Simulation summary

Q: What does HSE06+BSE give for Sr6MoW3O18 (R3)?
A: The lowest direct exciton binding energy is 1.797 eV, the lowest bright exciton energy is 3.866 eV and the n(589 nm) with excitonic effects is 2.067.

Task: estimate the GFN1-xTB (tight binding) result for NbPtS₄ (P2/m) (remark: doubtful: it relaxed to a cell whose proportions differ from the given one's by over 8%).
Answer: electronic density of states near the Fermi level (within about 0.2 eV) 0.958 states/eV per atom